First-principles data

formula	space group	functional	formation energy [eV/atom]	experiment
orthorhombic NiPtS2	Pmna, no. 53	r²SCAN+rVV10	-0.48	-
rhombohedral Fe4RuSi5	R-3m, no. 166	PBEsol	-0.61	-
tetragonal LaCuPO	P4/nmm, no. 129	r²SCAN+rVV10	-1.98	-
trigonal Sr8Zr2Ta19Fe19Co2Sb21S8	P3m1, no. 156	r2SCAN	-0.67	-
B1 silicon carbide	-	r2SCAN	0.54	SiC (phase not stated): formation enthalpy -65.3 kJ/mol (298 K)
cubic TlSbSe2	Fd-3m, no. 227	r²SCAN+rVV10	-0.37	-
trigonal SiCH3	P-3, no. 147	r²SCAN+rVV10	-0.16	-
tetragonal dititanium oxide	P4_2/mnm, no. 136	r2SCAN	-1.93	-